First-principles data

When a surface O atom (bonded to 3 Hf, and to Si of the adsorbate; 1.3 Å below the adsorbate-free surface's top heavy atom) beside the adsorbed product of the step O-Si(OEt)3* + H2O → O-Si(OH)(OEt)2* + EtOH (earlier: Si(OEt)4 binds at O-H and loses OEt as EtOH) on hydroxylated monoclinic HfO2(-111), with 2.3 terminal OH and 2.3 bridging OH per nm² (coverage 0.76 per nm²) is calculated with r2SCAN ΔSCF on r2SCAN+rVV10 geometries (remark: its lab check passed, but had no case like this; the product may have lower forms), the E_B(O 1s) (adsorbate-free surface E_vac = 0, calibrated to one experimental line) is 535.44 eV, the O 1s chemical shift referenced to the substrate's own O 1s line is 0.24 eV, the O 1s initial-state shift vs. the substrate line is -0.14 eV and the screening component of the substrate-referenced oxygen 1s binding-energy shift is 0.38 eV.

We ran PBEsol ΔSCF on r2SCAN+rVV10 geometries on a surface O atom (bonded to Si, and to Zr of the adsorbate; 0.2 Å above the adsorbate-free surface's top heavy atom) beside the adsorbed product of the step O-Zr(MeCp)2(OMe)* + O3 → O-Zr(MeCp)(OMe)(MeCpO3)* (earlier: Zr(MeCp)2Me(OMe) binds at O-H and loses Me as CH4) on α-cristobalite SiO2(101) with 4.9 Q³ silanols/nm² (coverage 0.61 per nm²) (remark: its lab check passed, but had no case like this; the product may have lower forms) and found that its E_B(O 1s) (adsorbate-free surface E_vac = 0, calibrated to one experimental line) is 537.06 eV and its O 1s chemical shift referenced to the substrate's own O 1s line is -0.89 eV.